First-principles data

With rev-vdW-DF2, we obtain for the band of the symmetric C-H stretch of CH3 bonded to Al (2 modes per cell) at the reacting site before the step O-H* + O-AlMe2* → (O)2AlMe* + CH4 (earlier: AlMe3 monomer binds at O-H and loses Me as CH4) on OH-terminated amorphous InGaZnO₄ (6.9 OH nm⁻²) (A_cell = 1.2 nm²) (remark: such values missed their lab check in r2SCAN+rVV10; one small patch, and a learned potential made the glass) an intensity-weighted band center in the harmonic approximation of 2902 cm-1.
With rev-vdW-DF2, we obtain for the band of the O-H stretch of hydrogen-bonded OH bonded to Si (the 2nd highest in wavenumber of 4 such; one mode per cell) at the reacting site before the step Si-O-H* + HfCl4 → Si-O-HfCl3* + HCl (earlier: SiCl4 binds at O-H and loses Cl as HCl, then H2O replaces the grafted group's Cl with OH, releasing HCl (three times)) on hydroxylated α-cristobalite SiO₂(101) (single silanols, 4.9 OH/nm²) (A_cell = 1.6 nm²) (remark: such values missed their lab check in r2SCAN+rVV10) a harmonic vibrational wavenumber ν̃ of 3414 cm-1.
With r²SCAN, we obtain for C on O's site next to a vacancy of O in HfZrO4 (space group Pc) (polar orthorhombic phase, Hf and Zr in alternate (001) planes, charge +2, at a 3-fold site of O, C1 symmetry, local vibrational mode: the only one, an asymmetric Zr-C-Hf stretch) (remark: its lab check passed, but had no case like this; may lie within the host's longitudinal optical band) an ω_harm of 831 cm-1, a harmonic frequency with ¹³C substituted for ¹²C at the defect C atom of 805 cm-1 and a harmonic vibrational frequency with ¹⁸O substituted for ¹⁶O at an O site 1.57 Å from the defect C atom of 829 cm-1.
With PBEsol, we obtain for the band of the rock of CH3 bonded to N (mixed with the antisymmetric N-C stretch of CH3 bonded to N; the 3rd highest in wavenumber of 3 such; 2 modes per cell) at the reacting site after the step SiMe3(NMe2) → SiMe3* + NMe2* on Ru(0001), with a quarter layer of O in hcp hollows (2×2) (1.0 nm² cell) (remark: such values missed their lab check in r2SCAN+rVV10; the product may have lower forms) an intensity-weighted band center in the harmonic approximation of 1014 cm-1.
With r²SCAN, we obtain for N on Ge's site next to interstitial F in diamond-cubic Ge (space group Fd-3m) (at the measured lattice, charge 0, C1 but nearly Cs symmetry, local vibrational mode: the highest of 4, mainly a stretch of Ge-F) (remark: the structure may be metastable in r2SCAN) an ω_harm of 622 cm-1, a vibrational wavenumber in the harmonic approximation using a cell with 64 sites and a single k point of 623 cm-1 and a harmonic wavenumber after ¹⁴N → ¹⁵N isotopic substitution at the defect N atom of 620 cm-1.
Calculations on the band of the bend of OH bonded to two Zr (mixed with the antisymmetric Zr-O stretch of OH bonded to two Zr; the 4th highest in wavenumber of 4 such; one mode per cell) at the reacting site after the step O-H* + HfCl4 → O-HfCl3* + HCl on hydroxylated monoclinic ZrO₂(001) (bridging OH density 7.5 nm⁻²) (A_cell = 1.1 nm²) with PBEsol (remark: such values missed their lab check in r2SCAN+rVV10; the product may have lower forms; less sure, as it couples to atoms that were held) yield a harmonic vibrational wavenumber ν̃ of 409 cm-1.
Calculations on the band of the Hf-N stretch of N bonded to two C and Hf (mixed with the rock of CH3 bonded to N; one mode per cell) at the reacting site after the step Hf(NMe2)4 → Hf(NMe2)3* + NMe2* on pristine Ir(111) slab (A_cell = 1.0 nm²) with rev-vdW-DF2 (remark: such values missed their lab check in r2SCAN+rVV10; the product may have lower forms) yield a harmonic vibrational wavenumber ν̃ of 508 cm-1.
Calculations on the band of the antisymmetric La-O stretch of O bonded to Hf and three La (mixed with the Hf-O stretch of OH bonded to Hf and two La; skeletal bend at La bonded to eight O; one mode per cell) at the reacting site after the step O-H* + HfCl4 → O-HfCl3* + HCl on hydroxylated hexagonal La₂O₃(0001) at a coverage of 10.0 OH per nm² (A_cell = 1.2 nm²) with r2SCAN+rVV10 (remark: such values missed their lab check in r2SCAN+rVV10; one of several forms of this termination; the product may have lower forms) yield a harmonic vibrational wavenumber ν̃ of 428 cm-1 and a harmonic frequency ω of the deuterated analog (D for H) of 422 cm-1.
With r²SCAN, we obtain for the (Vac_W + C_S) complex in 2H-WS₂ (space group #194) (2H polytype, at the measured lattice, charge 0, C1 symmetry, local vibrational mode: the 5th highest of 6, mostly of atoms other than the defect's C, in a phonon gap) (remark: its lab check passed, but had no case like this) an ω_harm of 276 cm-1, a harmonic frequency with ¹³C substituted for ¹²C at the defect C atom of 276 cm-1 and a harmonic wavenumber ω for ³⁴S labelling of a single ³²S site at a distance of 1.80 Å from the defect C atom of 273 cm-1.
Calculations on the band of the bend of SiH bonded to three Si (2 modes per cell) at the reacting site after the step SiH3Cl(g) → SiH2Cl* + H* (at neighbouring atoms of two dimers in one row (bare Si and bare Ge)) on pristine Si(001)(2×1) (A_cell = 2.4 nm²) with r2SCAN+rVV10 (remark: the product may have lower forms) yield an intensity-weighted band center in the harmonic approximation of 624 cm-1 and a harmonic frequency ω of the deuterated analog (D for H) of 458 cm-1.
With r2SCAN+rVV10, we obtain for the band of the Ta-Cl stretch of Cl bonded to Mo and Ta (mixed with the symmetric Mo-Cl stretch of Cl bonded to three Mo; one mode per cell) at the reacting site after the step TaCl5 → TaCl4* + Cl* on bare Mo(110) (1.1 nm² cell) (remark: such values missed their lab check in r2SCAN+rVV10; the product may have lower forms) a harmonic vibrational wavenumber ν̃ of 302 cm-1.
Calculations on Beᵢ in GaN (charge +2, C3v symmetry, local vibrational mode: the highest of 3, 2-fold degenerate) with RPBE at r2SCAN's lattice yield an ω_harm of 822 cm-1.